Formula  System  Method  Remark  Quadrupole coupling C_Q of ¹¹⁵In [MHz]
a-InGaZnO4 (cooling rate 3 K/ps)  In atom (bonded to 5 O; to 6 O without the defect; 2.52 Å from the defect) at an O vacancy (charge +2; the missing O was bonded to 2 In and 2 Ga; nearest metals Ga at 2.0 Å, Ga at 2.3 Å, In at 2.5 Å, In at 2.5 Å and Ga at 3.0 Å)  HSE06 on r²SCAN geometries  such values missed their lab check, which had only other elements; a learned potential made the glass  98